We ran r2SCAN on Ti4Rh5Zn in P4/mmm and found that its density of states at the Fermi level is 0.83 per eV per atom.
When CuCr4SnSe8 in F-43m is calculated with r2SCAN, the density of states at the Fermi level is 0.28 per eV per atom.
When Nb4InGeC2 in P-6m2 is calculated with r2SCAN, the density of states at the Fermi level is 0.41 per eV per atom.
We ran r2SCAN on AgAu3ZnGa in P2_1/m and found that its density of states at the Fermi level is 0.26 per eV per atom.
When Hf6In2Al in P-62m is calculated with r2SCAN, the density of states at the Fermi level is 0.57 per eV per atom.
When Ca2YAg3 in Cmmm is calculated with r2SCAN, the density of states at the Fermi level is 0.65 per eV per atom.
We ran r2SCAN on K3LiCd2F9 in P-3m1 and found that its density of states at the Fermi level is 0.18 per eV per atom.
When Ba2PdAl3 in P6_3/mmc is calculated with r2SCAN, the density of states at the Fermi level is 0.56 per eV per atom.
We ran r2SCAN on Dy2Fe14Al3 in R-3m and found that its density of states at the Fermi level is 0.85 per eV per atom.
We ran r2SCAN on Sr3Pt4Ge2 in C2/m and found that its density of states at the Fermi level is 0.38 per eV per atom.
We ran r2SCAN on Au2Zn3Al in Cmcm and found that its density of states at the Fermi level is 0.22 per eV per atom.
When Fe3Ni3Ga2 in Pmmm is calculated with r2SCAN, the density of states at the Fermi level is 0.44 per eV per atom.